{"formula": "(111) face of silicon with all top-layer atoms singly terminated by CH3", "case": "etch step (*Si)3Si(CH3) + HF(g) → (*Si)2SiF(CH3) + *SiH (HF breaking the Si-Si back bond), 1.15 nm² cell", "xc": "rev-vdW-DF2//r2SCAN+rVV10", "remark": "not checked against measurements", "reactant adsorption energy (negative if bound) [eV]": -0.13, "energy of the product state with respect to the non-interacting reactants [eV]": 0.17}